Calculations on Ni2TeO6 (space group P312) with GGA-PBE yield a max. atomic moment of 1.45 μB, a magnetisation μ$_{0M}$ of 0.00 T and an E(lowest non-FM order) − E(FM) of -29 meV per magnetic atom.

With r2SCAN meta-GGA, we obtain for Na$_3$Sc$_2$F$_9$ (space group R32, No. 155) a volume of 18.1 Å3/atom.

Calculations on Li$_2$TiSe$_3$ (space group C2/m, No. 12) with r2SCAN meta-GGA yield a heat of formation of -1.36 eV per atom.

Calculations on Ca$_3$NbBi$_5$ (space group P6$_3$/mcm, No. 193) with r2SCAN meta-GGA yield a volume of 28.8 Å3/atom.